crystal; space group; system; observed; method; remark; result
monoclinic K₂TlInO₄; P2/m, monoclinic; Ga(In), substituted fraction x = 1/4; -; r²SCAN; -; "theoretical largest gap near EF 1.708 eV; theoretical energy gap between occupied and unoccupied states 1.708 eV"
α-Ga2O3; R-3c; -; band gap 5.1 eV (α, corundum); HSE03; -; "theoretical largest gap near EF 4.253 eV; theoretical energy gap between occupied and unoccupied states 4.253 eV"
orthorhombic GaAl₅N₆; Amm2, orthorhombic; neutral Va(N) (site 5 of 6), cell size N_atoms = 48; -; sX-LDA; -; "theoretical largest gap near EF 2.290 eV; theoretical energy gap between occupied and unoccupied states 0.833 eV; total spin magnetic moment of the cell 1 Bohr magnetons; maximum local spin moment 0.096 Bohr magnetons"
rhombohedral Tl₂ZrBr₆; R3̄, rhombohedral; Cd(Tl), substituted fraction x = 1/8; -; HSE; -; "theoretical largest gap near EF 2.260 eV; theoretical energy gap between occupied and unoccupied states 0.865 eV; total spin magnetic moment of the cell 1 Bohr magnetons; maximum local spin moment 0.401 Bohr magnetons"
triclinic Pb₇S₅Se₂; P1̄, triclinic; -; -; HSE; -; "theoretical largest gap near EF 0.841 eV; theoretical energy gap between occupied and unoccupied states 0.841 eV"
monoclinic Cs₂AsTe₃; P2₁/c, monoclinic; neutral Va(As), cell size N_atoms = 24; -; r²SCAN+D3(BJ); -; "theoretical largest gap near EF 0.644 eV; theoretical energy gap between occupied and unoccupied states 0.422 eV"
Cd2Zn2SSe3; P3m1; neutral H interstitial, 32-atom cell; -; r²SCAN+D3(BJ)-ATM; -; "theoretical largest gap near EF 1.401 eV; theoretical energy gap between occupied and unoccupied states 0.000 eV"
monoclinic Ni₃Zn₂O₈; C2/m, monoclinic; S(O) (next to 3 Ni), 12.5% S doping; -; HSE; -; "theoretical largest gap near EF 0.364 eV; theoretical energy gap between occupied and unoccupied states 0.000 eV; total spin magnetic moment of the cell 2 Bohr magnetons; maximum local spin moment 0.829 Bohr magnetons"
orthorhombic CoC₄N₆; Pnnm, orthorhombic; Al(Co), substituted fraction x = 1/4; -; HSE12s; doubtful: the run may have ended in a false, metastable or unconverged electronic or spin state; "theoretical largest gap near EF 3.864 eV; theoretical energy gap between occupied and unoccupied states 0.000 eV"
cubic ReSTe; F4̄3m, cubic; -; -; B1WC; -; "theoretical largest gap near EF 0.820 eV; theoretical energy gap between occupied and unoccupied states 0.820 eV"
orthorhombic SrSc₂O₄; Cmcm, orthorhombic; Bi(Sc), substituted fraction x = 1/12; -; B3LYP; -; "theoretical largest gap near EF 3.907 eV; theoretical energy gap between occupied and unoccupied states 3.907 eV"
tetragonal BeCdGe₂As₄; I4̄, tetragonal; -; -; HSE; -; "theoretical largest gap near EF 1.016 eV; theoretical energy gap between occupied and unoccupied states 1.016 eV"